At the DFT (r2SCAN) level, the (103) face of Ruddlesden–Popper Sr4V3O10 (terminated by SrO over O) shows a work function Φ of 2.24 eV. According to DFT (r2SCAN), the (001) face of CuAu-I-type MnPd (terminated by a half-occupied layer of Mn over Pd) has a work function Φ of 3.85 eV. According to DFT (r2SCAN), the (100) face of Ca1 O6 W2 (Pmn21, #31) (terminated by a half-occupied layer of CaO2 over 2 O) has a work function Φ of 2.97 eV. According to DFT (r2SCAN), the (011) surface of Co4Al3Ge (Pmmm) (ending in half a plane of CoAl over CoAl and CoGe) has a work function Φ of 4.24 eV. According to DFT (r2SCAN), the (103) face of As1 Cu1 In2 S2 (I-4m2, #119) (terminated by a half-occupied layer of In over Cu, In and S) has a work function Φ of 3.78 eV. According to DFT (r2SCAN), the (101) face of Pd2 Pr1 Si2 (I4/mmm, #139) (terminated by a half-occupied layer of Pr over Pd) has a work function Φ of 2.79 eV. At the DFT (r2SCAN) level, the (10-11) face of Al3 C5 Zr3 (P63/mmc, #194) (terminated by Zr over C) shows a work function Φ of 4.09 eV. At the DFT (r2SCAN) level, the (100) face of Ho1 Pt2 (Fd-3m, #227) (terminated by a half-occupied layer of Ho over 2 Pt) shows a work function Φ of 3.67 eV. According to r2SCAN+rVV10, the (211) face of As2 La4 Si1 (I-42d, #122) (terminated by 2 La over 2 As) has a work function Φ of 1.92 eV. At the DFT (r2SCAN) level, the (101) face of Gd1 Ge2 Ru2 (I4/mmm, #139) (terminated by a half-occupied layer of Gd over Ru) shows a work function Φ of 3.72 eV. According to DFT (r2SCAN), the (100) face of Al2 O15 Ti7 (C2/m, #12) (terminated by O over TiO) has a work function Φ of 3.90 eV. At the DFT (r2SCAN) level, the (100) face of ordered BaIn0.5Ga2Al1.5 (P-4m2, #115) (terminated by BaInGa2Al over BaGa2Al2) shows a work function Φ of 3.55 eV. According to DFT (r2SCAN), the (100) face of Cd1 Cu4 Yb1 (F-43m, #216) (terminated by Yb over 2 Cu) has a work function Φ of 2.63 eV. According to DFT (r2SCAN), the (100) face of Nb6Ni16Si7 G phase (terminated by Nb over 4 Ni) has a work function Φ of 4.62 eV. According to DFT (r2SCAN), the (331) face of C15 ZrIr2 (terminated by a half-occupied layer of Ir over Zr) has a work function Φ of 3.98 eV. At the DFT (r2SCAN) level, the (010) surface of V2P5O16 (P2/c) (ending in 2 O over 2 O) shows a work function Φ of 7.23 eV. According to DFT (r2SCAN), the (10-11) face of Pd3 S2 Tl2 (R-3m, #166) (terminated by a half-occupied layer of PdTl over S) has a work function Φ of 4.74 eV. According to r2SCAN+rVV10, the (40-1) face of Cr2 Te6 Ti1 (C2/m, #12) (terminated by Te over Te, Cr, Te and Ti) has a work function Φ of 5.38 eV. According to DFT (r2SCAN), the (001) face of Co1 Ni5 (P4/mmm, #123) (terminated by Ni over Ni, Ni, Ni and Co) has a work function Φ of 4.99 eV. According to DFT (r2SCAN), the (0001) surface of Ba7Al10 (R-3m) (ending in Ba over Al) has a work function Φ of 2.06 eV. At the DFT (r2SCAN) level, the (111) face of La1 Mg1 Zn2 (Fm-3m, #225) (terminated by a half-occupied layer of Zn over La) shows a work function Φ of 3.06 eV. According to DFT (r2SCAN), the (001) face of As2 Cu1 (P21/c, #14) (terminated by CuAs over As) has a work function Φ of 4.67 eV. At the DFT (r2SCAN) level, the (001) face of Cu1 Ge6 La2 (Amm2, #38) (terminated by La over Ge, Ge, La and Cu) shows a work function Φ of 2.47 eV. According to DFT (r2SCAN), the (100) face of Ca2 Ga3 Rh4 Zn1 (P-4m2, #115) (terminated by CaRh2Ga2 over CaRh2ZnGa) has a work function Φ of 4.07 eV.